With RPBE//r²SCAN+rVV10, we obtain for the reaction I(g) → I(surface) on clean Rh(111) surface after uptake of 12.1 I atoms/nm² (0.75 nm² slab cell) (remark: r2SCAN+rVV10 missed its lab check; a rebuilt layer, which a real surface needn't reach; r2SCAN+rVV10's magnetism here may be an artefact) a mean reaction energy (from zero up to this coverage) of -1.47 eV.

Calculations on the reaction H(g) → H(surface) on Ge(111):H with one H on every top-layer Ge atom, plus 9.6 adsorbed H per nm² (1.25 nm² slab cell) with RPBE//r²SCAN+rVV10 (remark: r2SCAN+rVV10 missed its lab check on metals; a rebuilt layer, which a real surface needn't reach) yield a mean reaction energy (from zero up to this coverage) of -2.05 eV.

With HSE06//r²SCAN+rVV10, we obtain for the reaction HCl(g) → HCl(surface, split or whole) on (0001) surface of GaN, three quarters of its topmost gallium atoms capped by NH₂ and the remainder by NH₃, following adsorption of 1.9 HCl per square nanometer (1.05 nm² slab cell) (remark: not checked against measurements; a rebuilt layer, which a real surface needn't reach; the polar slab has an unscreened field) a mean reaction energy (from zero up to this coverage) of -1.45 eV and a mean reaction energy (from 1.0 per nm² up to this coverage) of -1.50 eV.

With HSE06//r²SCAN+rVV10, we obtain for the reaction OH(surface) + 1/2 Cl2(g) → Cl(surface) + 1/2 O2(g) + 1/2 H2(g) on rearranged form of hydroxylated tetragonal SrTiO3(001), SrO-ended, with OH that bridge two Sr and lattice OH, after replacing 6.6 OH per nm² by Cl (1.21 nm² cell) (remark: not checked against measurements; a rebuilt layer, which a real surface needn't reach) a mean reaction energy (from zero up to this coverage) of 0.89 eV.

Calculations on the reaction 1/2 Cl2(g) → Cl(surface) on initially clean Si(111)-(2×2) adatom–rest-atom surface after adsorption of 2.6 Cl atoms per nm² (1.53 nm² slab cell) with RPBE//r²SCAN+rVV10 (remark: r2SCAN+rVV10 missed its lab check on metals; a rebuilt layer, which a real surface needn't reach) yield a mean reaction energy (from zero up to this coverage) of -2.44 eV and a mean reaction energy (from 1.3 per nm² up to this coverage) of -2.60 eV.

Calculations on the reaction 1/2 S2(g) → S(surface) on 4H-SiC(112̄0), clean before adsorbing 7.5 S nm⁻² (1.07 nm² slab cell) with RPBE//r²SCAN+rVV10 (remark: r2SCAN+rVV10 missed its lab check on metals) yield a mean reaction energy (from zero up to this coverage) of -1.74 eV and a mean reaction energy (from 3.7 per nm² up to this coverage) of -1.53 eV.

Calculations on the reaction 1/2 N2(g) → N(surface) on clean Ru(101̄0) surface after uptake of 17.4 N atoms/nm² (0.92 nm² slab cell) with r²SCAN+rVV10 (remark: this method missed its lab check; a rebuilt layer, which a real surface needn't reach; r2SCAN+rVV10's magnetism here may be an artefact) yield a mean reaction energy (from zero up to this coverage) of -0.18 eV and a mean reaction energy (from 13.1 per nm² up to this coverage) of 0.34 eV.

With RPBE//r²SCAN+rVV10, we obtain for the reaction 1/2 O2(g) → O(surface) on O-covered InP(110) at a coverage of 24.5 O atoms/nm², starting from the clean surface (1.47 nm² slab cell) (remark: r2SCAN+rVV10 missed its lab check on metals; a rebuilt layer, which a real surface needn't reach) a mean reaction energy (from zero up to this coverage) of -2.48 eV and a mean reaction energy (from 16.3 per nm² up to this coverage) of -2.34 eV.

Calculations on the reaction O(surface) + 1/2 S2(g) → S(surface) + 1/2 O2(g) on initially bare rutile TiO2(110), after replacing 7.8 O per nm² by S (1.15 nm² slab cell) with HSE06//r²SCAN+rVV10 (remark: not checked against measurements; sensitive to the slab's thickness) yield a mean reaction energy (from zero up to this coverage) of 2.38 eV.

With RPBE//r²SCAN+rVV10, we obtain for the reaction HF(g) → F(surface) + 1/2 H2(g) on clean W(100) surface after uptake of 30.0 F atoms/nm² (0.80 nm² slab cell) (remark: r2SCAN+rVV10 missed its lab check; a rebuilt layer, which a real surface needn't reach; r2SCAN+rVV10's magnetism here may be an artefact) a mean reaction energy (from zero up to this coverage) of -0.58 eV.

With HSE06//r²SCAN+rVV10, we obtain for the reaction O(surface) + 1/2 S2(g) → S(surface) + 1/2 O2(g) on initially bare α-quartz SiO2(0001), closed by siloxane bridges, after replacing 7.0 O per nm² by S (1.44 nm² slab cell) (remark: not checked against measurements) a mean reaction energy (from zero up to this coverage) of 2.92 eV.

Calculations on the reaction O(surface) + 1/2 S2(g) → S(surface) + 1/2 O2(g) on initially bare α-Al2O3(1-102), after replacing 6.6 O per nm² by S (1.22 nm² slab cell) with rev-vdW-DF2//r²SCAN+rVV10 (remark: not checked against measurements; a rebuilt layer, which a real surface needn't reach) yield a mean reaction energy (from zero up to this coverage) of 2.33 eV.